| Formula | System | Functional | Remark | Result |
|---|---|---|---|---|
| oxygen vacancy in 2:3:1 amorphous In-Ga-Zn oxide (In:Ga:Zn cation ratio) | independent structural model 2 with 174 atoms | HSE06 + transition-state theory with r2SCAN prefactors | a learned potential made the glass; not checked against measurements; corrected for the glass's own relaxation | log10 of the diffusion pre-exponential factor D0 in cm²/s, charge state +2, 100 to 400 °C -1.6 |
| H interstitial in amorphous In-Ga-Zn-O (In:Ga:Zn = 2:1:3) | independent structural model 6 with 162 atoms | HISS + transition-state theory with r2SCAN prefactors | a learned potential made the glass; the activation energy is too high, to judge by measurements | log10 of the diffusion pre-exponential factor D0 in cm²/s, charge state +1, 100 to 400 °C -1.2 |
| H interstitial in amorphous In-Ga-Zn-O (In:Ga:Zn = 2:1:1) | independent structural model 3 with 171 atoms | HISS + transition-state theory with r2SCAN prefactors | a learned potential made the glass; the activation energy is too high, to judge by measurements | log10 of the diffusion pre-exponential factor D0 in cm²/s, charge state +1, 100 to 400 °C 0.3 |
| H interstitial in amorphous In-Ga-Zn-O (In:Ga:Zn = 4:2:3) | independent structural model 4 with 168 atoms | r2SCAN + transition-state theory | a learned potential made the glass; the activation energy is too high, to judge by measurements | log10 of the diffusion pre-exponential factor D0 in cm²/s, charge state +1, 100 to 400 °C -0.4 |
| H interstitial in amorphous In-Ga-Zn-O (In:Ga:Zn = 4:1:1) | independent structural model 6 with 174 atoms | DD-PBE0 + transition-state theory with r2SCAN prefactors | a learned potential made the glass; the activation energy is too high, to judge by measurements | log10 of the diffusion pre-exponential factor D0 in cm²/s, charge state +1, 100 to 400 °C 0.5 |